Computed values

With PBE+U, we obtain for Rb3Fe2ZnF9 [P63/mmc] a net magnetization of 0.53 μ_B/atom.
Calculations on the indium chromium oxide InCrO3 [R3c] (+1% biaxial strain in the (10-10) plane) with DFT (PBE) yield a net magnetization of 0.60 μ_B/atom.
Calculations on Fe7Pt [Im-3m] with LAK yield a net magnetization of 2.55 μ_B/atom.
Calculations on the calcium lanthanum iron oxide Ca2LaFeO6 [R-3] (-3.6% biaxial strain in the (0001) plane) with PBE+U yield a net magnetization of 0.30 μ_B/atom.